Calculated properties

Crystal & System & Method & Remark & Result \\
\hline
o-Hf0.5Zr0.5O2 (Pbcn) & in-plane lattice fixed to the polar phase's (001) plane at 0% biaxial strain, most stable orientation of this phase, one Hf16Zr16O64 special quasirandom structure & r2SCAN+rVV10 & - & effective CN of Hf 5.9; mean bond length at Hf sites 2.092 angstrom; effective CN of Zr 5.8; mean bond length at Zr sites 2.106 angstrom; effective CN of O 2.9; mean bond length at O sites 2.099 angstrom \\
non-polar orthorhombic (Pbcn) Hf0.75Zr0.25O2 with uncompensated vacancies on 3.12% of the O sites & zero stress, one Hf24Zr8O62 special quasirandom structure (SQS) & r2SCAN+rVV10 & - & effective CN of Hf 5.7; mean bond length at Hf sites 2.080 angstrom; effective CN of Zr 5.3; mean bond length at Zr sites 2.096 angstrom; effective CN of O 2.9; mean bond length at O sites 2.084 angstrom \\
antipolar orthorhombic (Pbca) HfO2 & clamped to the polar phase's (001) plane at 0% biaxial strain, in its own lowest orientation & r2SCAN+rVV10 & - & effective CN of Hf 6.9; mean bond length at Hf sites 2.133 angstrom; effective CN of O 3.5; mean bond length at O sites 2.131 angstrom \\
anatase (TiO2)_8 containing 1 substitutional Hf at Ti positions & sp. gr. P-42m, zero applied stress & r2SCAN+rVV10 & not checked against measurements & effective coordination number (ECN) of hafnium 5.9; largest deviation of Hf from its ideal lattice site 0.00 angstrom; largest deviation of O from its ideal lattice site 0.11 angstrom \\
perovskite (SrHfO3)_8 cell with 1 O missing and Al occupying 2 of the Hf positions & lowest arrangement found, stress-free, space group Amm2 & r2SCAN+rVV10 & not checked against measurements & effective coordination number (ECN) of hafnium 6; largest deviation of Hf from its ideal lattice site 0.02 angstrom; average distance from Al to its bonded neighbors 1.875 angstrom; smallest nearest-neighbor distance around Al 1.785 angstrom; effective coordination number (ECN) of aluminum 4.9; largest deviation of Al from its ideal lattice site 0.23 angstrom \\
perovskite-type SrHfO3 co-doped on the Hf sublattice with 1 Y and 1 Ta per 8 formula units & most stable configuration found, cell and ions fully relaxed, P-1 symmetry & r2SCAN+rVV10 & not checked against measurements & effective coordination number (ECN) of hafnium 6; largest deviation of Hf from its ideal lattice site 0.00 angstrom; average distance from Ta to its bonded neighbors 1.997 angstrom; smallest nearest-neighbor distance around Ta 1.952 angstrom; effective coordination number (ECN) of tantalum 5.9; largest deviation of Ta from its ideal lattice site 0.00 angstrom \\
oxygen-deficient ferroelectric o-phase Hf0.5Zr0.5O2 (Pca2_1), uncompensated, O-site vacancy fraction 3.12% & (001) thin film under 0% biaxial strain, one quasirandom Hf16Zr16O62 supercell & r2SCAN+rVV10 & - & effective CN of Hf 6.7; mean bond length at Hf sites 2.132 angstrom; effective CN of Zr 6.4; mean bond length at Zr sites 2.140 angstrom; effective CN of O 3.4; mean bond length at O sites 2.135 angstrom \\
Hf-alloyed SrTiO3 perovskite with 6 Hf on the Ti sublattice per 8 formula units & SQS, no configurational averaging, zero stress, space group: P21 & r2SCAN+rVV10 & not checked against measurements & effective coordination number (ECN) of hafnium 6; largest deviation of Hf from its ideal lattice site 0.02 angstrom; average distance from Ti to its bonded neighbors 1.954 angstrom; smallest nearest-neighbor distance around Ti 1.845 angstrom; effective coordination number (ECN) of titanium 5.5; largest deviation of Ti from its ideal lattice site 0.13 angstrom \\
perovskite cell of 8 SrHfO3 units with co-substitution of 1 Hf by Al and 1 O by F & space group P1, fully optimized lattice, most stable atomic arrangement found & r2SCAN+rVV10 & not checked against measurements & effective coordination number (ECN) of hafnium 5.9; largest deviation of Hf from its ideal lattice site 0.14 angstrom; average distance from Al to its bonded neighbors 1.941 angstrom; smallest nearest-neighbor distance around Al 1.864 angstrom; effective coordination number (ECN) of aluminum 5.8; largest deviation of Al from its ideal lattice site 0.11 angstrom \\
monoclinic (P21/c) HfO2 with uncompensated vacancies on 1.56% of the O sites & clamped to the polar phase's (001) plane at 0% biaxial strain, in its own lowest orientation, Hf32O63 cell & r2SCAN+rVV10 & - & effective CN of Hf 6.6; mean bond length at Hf sites 2.123 angstrom; effective CN of O 3.4; mean bond length at O sites 2.124 angstrom \\
perovskite CaHfO3 & (001) film at -3% biaxial strain, space group P21/m & r2SCAN+rVV10 & not checked against measurements & effective coordination number (ECN) of hafnium 6; largest deviation of Hf from its ideal lattice site 0.00 angstrom; largest deviation of O from its ideal lattice site 0.68 angstrom \\
tetragonal Hf0.25Zr0.75O2 (P42/nmc) whose O sites are 6.25% vacant, uncompensated & zero stress, one Zr24Hf8O60 special quasirandom structure (SQS) & r2SCAN+rVV10 & - & effective CN of Hf 6.5; mean bond length at Hf sites 2.136 angstrom; effective CN of Zr 6.3; mean bond length at Zr sites 2.155 angstrom; effective CN of O 3.4; mean bond length at O sites 2.150 angstrom \\
SrHfO3 crystallized in a perovskite lattice & film orientation: (110), biaxial strain: 0%, SG: P-1 & r2SCAN+rVV10 & not checked against measurements & effective coordination number (ECN) of hafnium 6; largest deviation of Hf from its ideal lattice site 0.00 angstrom; largest deviation of O from its ideal lattice site 0.41 angstrom \\